First-principles data

rSCAN run on WS2, sheet finished: work function = 5.91 eV
DFT-PBEsol run on zirconium(IV) selenide (ZrSe₂), freestanding sheet finished: ionization potential = 5.52 eV
DFT-PBE run on zirconium pentatelluride (ZrTe₅), freestanding sheet finished: work function = 4.40 eV
DFT-PBE run on InAlO₃ (R3m, no. 160), uniaxially strained by +0.8% along [0001] (remark: without LO-TO splitting) finished: top optical phonon = 621 cm⁻¹
DFT-PBE run on fct iron platinum, (001) in-plane biaxial strain of -0.8% finished: lowest optical phonon at the zone centre (negative if imaginary) = 156.3 cm⁻¹
DFT-r2SCAN run on Ru₄Pb₃Si (R3, no. 146) finished: energy of formation = 0.31 eV per atom
DFT-PBE run on alpha-Ga4GeO8 (C2/m) finished: mean electron mass = 0.25 electron masses
DFT-PBEsol run on PbMgS₂ (R3̄m, no. 166) finished: lowest optical phonon at the zone centre (negative if imaginary) = 84.99 cm⁻¹